- OsNdSi3 (space group I4mm, no. 107): r2SCAN meta-GGA Nd 5d orbital occupancy per atom 2.3, Nd 5d-band center vs. EF (occupied states) -3.01 eV, Os 5d orbital occupancy per atom 7.3, Os 5d-band center vs. EF (occupied states) -2.99 eV, Si 3p orbital occupancy per atom 2.6, Si 3p-band center vs. EF (occupied states) -3.81 eV
- VCdBiO5 (space group Pna21, no. 33): r2SCAN meta-GGA Bi 6s orbital occupancy per atom 1.7, occupied Bi 6s band center relative to the valence band maximum -7.88 eV, Bi 6p orbital occupancy per atom 1.3, occupied Bi 6p band center relative to the valence band maximum -3.40 eV, Cd 4d orbital occupancy per atom 9.9, occupied Cd 4d band center relative to the valence band maximum -6.43 eV
- ordered K1.5Na0.5MgCl4 (space group P-3m1, no. 164): r2SCAN+rVV10 K 3p orbital occupancy per atom 6.0, occupied K 3p band center relative to the valence band maximum -11.46 eV, Cl 3p orbital occupancy per atom 5.8, occupied Cl 3p band center relative to the valence band maximum -0.97 eV
- C17H12ClNO2 (space group P-1, no. 2): r2SCAN+rVV10 C 2p orbital occupancy per atom 2.7, occupied C 2p band center relative to the valence band maximum -5.48 eV, H 1s orbital occupancy per atom 0.6, occupied H 1s band center relative to the valence band maximum -6.73 eV, O 2p orbital occupancy per atom 4.7, occupied O 2p band center relative to the valence band maximum -4.61 eV
- Zn4Au5Ag2 (space group P-1, no. 2): r2SCAN meta-GGA Ag 4d orbital occupancy per atom 9.9, Ag 4d-band center vs. EF (occupied states) -5.05 eV, Au 5d orbital occupancy per atom 9.8, Au 5d-band center vs. EF (occupied states) -4.63 eV, Zn 3d orbital occupancy per atom 10, Zn 3d-band center vs. EF (occupied states) -7.71 eV
- Fe9ZrSc2 (space group R-3m, no. 166): r2SCAN meta-GGA Sc 3d orbital occupancy per atom 2.0, Sc 3d-band center vs. EF (occupied states) -1.56 eV, Zr 4d orbital occupancy per atom 3.1, Zr 4d-band center vs. EF (occupied states) -2.26 eV, Fe 3d orbital occupancy per atom 6.8, Fe 3d-band center vs. EF (occupied states) -2.27 eV
- LuPuO4 (space group P4/mmm): r2SCAN+U Lu 5d orbital occupancy per atom 1.1, occupied Lu 5d band center relative to the valence band maximum -3.50 eV, Lu 4f orbital occupancy per atom 14, occupied Lu 4f band center relative to the valence band maximum -2.31 eV, Pu 6d orbital occupancy per atom 1.4, occupied Pu 6d band center relative to the valence band maximum -4.09 eV
- InFe4Sc (space group F-43m, no. 216): r2SCAN meta-GGA Sc 3d orbital occupancy per atom 2.0, Sc 3d-band center vs. EF (occupied states) -1.96 eV, Fe 3d orbital occupancy per atom 6.7, Fe 3d-band center vs. EF (occupied states) -2.50 eV, In 5s orbital occupancy per atom 1.3, In 5s-band center vs. EF (occupied states) -6.56 eV